When substitutional P on Si site 1 (4 Si neighbors) in layer 4 of the a-Ni<sub>0.50</sub>(Si,Ge)0.50/Si<sub>0.5</sub>Ge<sub>0.5</sub> contact (sample 3) is calculated with r2SCAN (VASP, relaxed, k points: 4), the dopant segregation energy referenced to the bulk is -0.52 eV, the change in electron Schottky barrier height is -0.501 eV and the added volume ΔV from the dopant is -0.954 Å3.
We ran LDA (CP2K, on a learned potential's structure, transmission mesh ang: 130) on a Σ3(111) grain boundary in Mo with S for its tight atom and found that its specific resistance AR is 1.227 fΩ m².
We ran HSE06 + spin-orbit coupling on the Al-for-Si substitution in layer 2 of wide a-Ti<sub>0.50</sub>(Si,Ge)0.50/Si<sub>0.5</sub>Ge<sub>0.5</sub> interface sample 6 (site 3, NN: 2 Ge + 2 Si) and found that its dopant segregation energy referenced to the bulk is -0.46 eV and its change in electron Schottky barrier height is 0.222 eV.
When O adsorbed on the Al/Mo/Al(111) sandwich structure is calculated with RPA (GPAW, cutoff ev: 600), the O adsorption energy (θ = 1/2 → 1 ML) is -5.28 eV.
When Si hopping along Si⁰-Si²⁺-O at a Si(110)/SiO2 interface, model G (entry 40: Si-Si 2.35 Å, Si-O-Si 145°) at -3.0% strain is calculated with HSE06 hybrid DFT, the E<sub>f</sub> (relative to the atom in c-Si) is 2.69 eV.
We ran r2SCAN meta-GGA on a Σ13(510) copper grain boundary with sulfur replacing the host atom at the large-volume site and found that its excess volume is 0.800 Å and its specific resistance AR is 0.557 fΩ m².
When oxygen on a monolayer of Re on Os on Re(0001) at +1% strain is calculated with r2SCAN (our DFT code, free layers: 2, k points: 12, layers: 4), the adsorption energy of atomic oxygen at 1/4 monolayer coverage is -3.85 eV.
We ran HSE06 hybrid DFT on H jump around site 31 in a-SiO<sub>2</sub> model E (path P→Si⁴⁺→CH<sub>2</sub>, P and CH<sub>2</sub> on O sites, Si-O-Si = 120°, 120°) and found that its E<sub>f</sub> (relative to the atom in c-Si) is -2.91 eV and its E<sub>m</sub> is 2.80 eV.